First-principles data

[optB86b-vdW on r2SCAN geometries] orthorhombic MoN (Pnma), chromium diffusing interstitially, lattice constants b < c < a (remark: not checked against measurements; the perfect host can distort, which makes this less sure): activation energy for migration in the [010] direction = 3.81 eV, in-plane (001) migration barrier, upper bound = 3.92 eV, upper bound on the migration barrier for three-dimensional diffusion = 4.13 eV, solution energy at the highest saddle point, relative to bulk Cr = 7.87 eV